According to r2SCAN+rVV10//rev-vdW-DF2, the reaction NH3* + I* → NH2* + HI* on N-terminated ε-TaN(10-11) (remark: the same calculation in rev-vdW-DF2 missed its lab check) has an Ea relative to separately adsorbed reactants of 2.40 eV. At the PBE0-D3(BJ) level, gaseous AsI3 shows a d_As-I (central atom-ligand bond) of 2.552 Å, an IAO partial charge of the central As atom of 0.32 e and a Bader partial charge on the As centre of 0.61 e. At the CCSD(T)//ωB97X-D3(BJ) level, dissociative electron attachment to gas-phase BCl2(PH3) yielding Cl⁻ and BCl(PH3) (remark: not checked against measurements; a ground state's spin is unsure; a ligand is only loosely held, with no true bond) shows a thermochemical onset at 0 K of 0.56 eV. At the ωB97M(2)//PBE0-D3(BJ) level, the gas-phase reaction Cu(hfac)(cod) → Cu(cod) + hfac (cod: 1,5-cyclooctadiene, hfac: hexafluoroacetylacetonate) (remark: not checked against measurements) shows a heat of reaction, ΔH, at 298 K of 517.2 kJ mol⁻¹. At the transition-state theory on r2SCAN+rVV10 level, the reaction [C5H9O2]* + HfCp(NMe2)3 → NMe2* + [C5H9O2]Hf(C5H5)(NMe2)2* (HfCp(NMe2)3 = (cyclopentadienyl)tris(dimethylamido)hafnium) at a full inhibitor layer of pivalic acid (bound by tBuCOOH → C5H9O2* + ½ H2; 3.4 per nm²), less one molecule per cell, on bare Cu(111) slab (1.48 nm² cell, gas at 10 Pa) (remark: not checked against measurements; a lower path may exist; a product has no bond to the surface, and might desorb; with estimated vibrations) shows a base-10 logarithm of the per-site net rate in s⁻¹ at 150 °C, assuming no competing reactions of -6.2, a base-10 logarithm of the per-site net rate in s⁻¹ at 250 °C, assuming no competing reactions of -5.5 and a base-10 logarithm of the per-site net rate in s⁻¹ at 350 °C, assuming no competing reactions of -5.3. According to PBEsol, filled skutterudite LaOs4Sb12 (r2SCAN structure) has a G/A (ballistic) across (001) of 0.210 ×10¹⁵ S/m², a G/A (ballistic) across (110) of 0.217 ×10¹⁵ S/m² and a G/A (ballistic) across (111) of 0.223 ×10¹⁵ S/m². At the r2SCAN level, C on As's site next to C on As's site in CuAu-I ordered InGaAs2 (P-4m2) (In and Ga in alternate (001) planes (the real alloy is mostly random), charge +2) (remark: leaves out electrons in basins with no nucleus) shows a Bader atomic charge at a single In site (distance to defect centre: 1.5 Å) of 0.54 e, a Bader atomic charge at a single In site (distance to defect centre: 2.9 Å) of 0.81 e, a Bader atomic charge at a single Ga site (distance to defect centre: 2.9 Å) of 0.82 e, a Bader atomic charge at a single In site (distance to defect centre: 3.4 Å) of 0.55 e, a Bader atomic charge at a single As site (distance to defect centre: 3.5 Å) of -0.66 e and a mean Bader charge per atom for 2 As atoms lying 3.8 Å from the defect center of -0.69 e. At the BEEF-vdW on rescaled rev-vdW-DF2 geometries level, the Mo(111) slab with a single Cl-for-Mo substitution at 5.2 Å depth (remark: the same calculation in rev-vdW-DF2 missed its lab check on pure metals) shows an E_sub (Cl from HCl(g) − ½H2(g), Mo to Mo(s)) of 4.30 eV. According to r2SCAN+rVV10, the reaction Mo(NMe2)3* + H2 → MoH(NMe2)2* + HNMe2 on amorphous SiO2 at a coverage of 4.1 OH/nm² after conversion of one O-H* site to O-Mo(NMe₂)₃* by Mo(NMe₂)₄ with release of HNMe₂ (1.45 nm² cell) (remark: not checked against measurements; a structure isn't fully relaxed; one patch of a glass that a learned potential made; the adsorbed molecule has a nearly broken bond; the slab has a lower form) has a barrier height measured from the adsorbed state of 1.02 eV. At the r2SCAN ΔSCF on r2SCAN+rVV10 geometries level, a surface Al atom (bonded to 3 O, and to O of the adsorbate; 0.3 Å above the adsorbate-free surface's top heavy atom) beside intact adsorbed H2O2 on clean (0001) face of Al2O3 in the alpha phase (coverage 0.73 per nm²) (remark: its calibration, in a metal, may not carry over) shows a BE(Al 2p3/2) relative to E_vac of the surface prior to adsorption (single-line experimental calibration) of 78.84 eV. According to rev-vdW-DF2, surface-bound B2 on silicon-terminated CoSi2(111) has a Bader charge on the adsorbate (net) of -1.66 e, an adsorbate-induced work function change, one adsorbate per 1.12 nm² of -0.24 eV and a highest-frequency harmonic mode of the adsorbate of 1104 cm⁻¹. According to LC-ωPBE-D3(BJ)/SMD//B3LYP-D4, the aqueous oxidation of the Ge-Sn bond of GeH3-SnH3 (a cluster model of GeSn) by HO2⁻ (3 further explicit waters, etchant at 1 mol/L, one-step oxidation) (remark: this method missed its lab check; the change with temperature is unreliable) has a log₁₀(k_TST/s⁻¹) per bond (80 °C, [etchant] = 1 M) of -8.3. At the r2SCAN + spin-orbit coupling level, B19 AuCd (Pmma) (remark: not checked against measurements) shows a G/A (ballistic) across (001) of 0.761 ×10¹⁵ S/m², a G/A (ballistic) across (100) of 0.802 ×10¹⁵ S/m², a G/A (ballistic) across (010) of 0.802 ×10¹⁵ S/m², a G/A (ballistic) across (110) of 0.802 ×10¹⁵ S/m², a G/A (ballistic) across (101) of 0.798 ×10¹⁵ S/m² and a G/A (ballistic) across (011) of 0.780 ×10¹⁵ S/m². According to ωB97X-D3(BJ), the addition reaction MoO2F2 + CH4 → Mo(CH3O)(OH)F2 in the gas phase has a Hirshfeld atomic charge on molybdenum in reactant 1 of 1.10 e, a length of the hydrogen–carbon bond that reacts in the second reactant of 1.10 Å and a Mayer bond order of the second reactant's reacting hydrogen–carbon bond of 1.00. According to one-shot HSE06 on r2SCAN+rVV10 orbitals and geometries, an isolated slab with 6 metal-atom layers built from bulk P21/c HfO2 in the (-111) orientation (bare, doped with 1 Ce for Hf per 44 Å² cell, dopants in the middle layers) (remark: not checked against measurements) has a solution energy (taking up fluorite CeO2 and giving off monoclinic HfO2) of 0.871 eV per Ce. At the PBEsol + spin-orbit coupling + Landauer transport level, the asymmetric 40.5° grain boundary (5 -14 3)/(-5 -13 6) (Σ23) in CsCl-type OsAl (remark: the same calculation in r2SCAN missed its lab check on pure metals' clean boundaries; a lower structure may exist; a form of nearly equal energy has another resistance) shows a resistance–area product (RA) of 1.43 fΩ m², a ⟨R⟩ for electrons impinging from the (5 -14 3) grain of 63.7 %, a ⟨R⟩ for electrons impinging from the (-5 -13 6) grain of 64.0 % and a Landauer conductance divided by cross-sectional area of 0.4455 ×10¹⁵ S/m². According to HSE06, substitutional carbon on the oxygen site (C_O) in monoclinic ZrO2 (charge +2, spin 1, on the O site with 3 Zr at a mean 2.09 Å, about C1 symmetry, nucleus: Zr with 6 O at 2.09 to 2.26 Å and 1 C at 2.37 Å, 2.37 Å from the atom with the most spin) (remark: this charge is never the stable one; the ground state is unsure) has a f component of the site's PAW-sphere spin magnetisation of 0.002 electrons. At the RPBE//rev-vdW-DF2 level, the (CH3)3CN/W(110) adsorption system (remark: the same calculation in rev-vdW-DF2 missed its lab check) shows an E_form (ref. CH4(g), NH3(g), H2(g)) of 2.40 eV. According to HSE06 on r2SCAN geometries, an In atom (bonded to 6 O; 3.40 Å from the defect) at an O vacancy holding two H (charge 0; as two H on metals; the missing O was bonded to 1 In, 1 Ga and 2 Zn; nearest metals In at 1.9 Å, Ga at 2.0 Å, Zn at 2.1 Å, Zn at 2.2 Å and Zn at 3.6 Å) in amorphous multicomponent oxide with In, Ga and Zn cations in a mole ratio of 2:1:1 (remark: such values missed their lab check, which had only other elements; a learned potential made the glass) has a ¹¹⁵In quadrupole coupling C_Q (eQV_zz/h) of -330 MHz. According to LDA, NaCl-type MgO with 3 Be substituted for Mg per 16 formula units (lowest arrangement found, stress-free, space group Cm, pseudocubic axes a ≤ b ≤ c, single domain at 0 K and fixed strain) (remark: the same calculation in r2SCAN+rVV10 missed its lab check; r2SCAN+rVV10 misses the rise in permittivity seen in real (Be,Mg)O films) has an average static permittivity ⟨εs⟩ of 9.17, a static dielectric tensor component εaa of 9.19, a static εr along b of 9.16 and a static permittivity parallel to the c axis of 9.16. According to rev-vdW-DF2//r2SCAN+rVV10, the reaction Ge2H6(g) → GeH3* + GeH3* (dissociative adsorption) at the two atoms of one dimer (bare Ge and bare Ge) on otherwise Cl-terminated Ge(001)-(2×1) (2.56 nm² cell) (remark: not checked against measurements) has an E_ads of the unreacted molecule (negative = bound) of -0.77 eV and an energy of reaction, from isolated reactants to product of -1.81 eV. According to r2SCAN+rVV10, Ti_3 on clean InP(110) (lowest form found, including any reaction with the surface) (remark: may include a change of the surface itself; an atom lies within the surface; it reacts with the surface, and a lower structure may well be missing) has a shortest Ti-Ti distance in the cluster of 2.88 Å, a distance to the nearest surface P atom of 2.32 Å, a cluster charge by Bader (QTAIM) partitioning of 4.08 e, a sum of the Hirshfeld spin moments of the cluster atoms of 0.0 Bohr magnetons and a cluster–support adhesion energy, E_adh (gas-phase cluster fixed in the adsorbed geometry as reference, positive for binding) of 12.32 eV. At the HSE06 level, a Si dangling bond back-bonded to three Si atoms near the HfSiO4/Si(001) interface (0.7 Å into the Si from interface 1, the upper (001) face of Si against HfSiO4) (remark: one site in one model) shows a total spin magnetisation in charge state 0 of 1 Bohr magnetons, a shortest bond length of the Si atom, to Si, charge state 0 of 2.32 Å, a partial charge of the silicon atom from intrinsic atomic orbitals, charge state 0 of -0.03 e and a Hirshfeld spin population of the most spin-polarized atom, Si, charge state 0 of 0.57 Bohr magnetons. According to HSE06 + transition-state theory with r2SCAN prefactors, hydrogen interstitial (H_i) in a-In-Ga-Zn-O with In:Ga:Zn = 1:3:2 (168-atom sample no. 4) (remark: a learned potential made the glass; the activation energy is too high, to judge by measurements) has a log10 of the effective defect diffusivity in cm²/s at 100 °C, Fermi level at the conduction band minimum, including trapping at charge -1 of -18.3, a log10 of the effective defect diffusivity in cm²/s at 200 °C, Fermi level at the conduction band minimum, including trapping at charge -1 of -14.7, a log10 of the effective defect diffusivity in cm²/s at 300 °C, Fermi level at the conduction band minimum, including trapping at charge -1 of -12.4 and a log10 of the effective defect diffusivity in cm²/s at 400 °C, Fermi level at the conduction band minimum, including trapping at charge -1 of -10.8.